H2_ad on the IrAl(110) facet terminated by both Al and Ir and already bearing Cl adatoms at an areal density of 8.8 nm⁻², slab area 1.02 × 10⁻¹⁴ cm² per cell | rev-vdW-DF2 | H–H bond length in the adsorbate 0.75 angstrom
H2 on NH-precovered Mo(110) (12.5 NH/nm²), slab area 1.12 × 10⁻¹⁴ cm² per cell | rev-vdW-DF2 | H–H bond length in the adsorbate 0.76 angstrom
H2 on Ru/Si-terminated CsCl-type RuSi(110) precovered with 14.4 Si atoms per square nanometre, slab area 0.97 × 10⁻¹⁴ cm² per cell | rev-vdW-DF2 | H–H bond length in the adsorbate 0.75 angstrom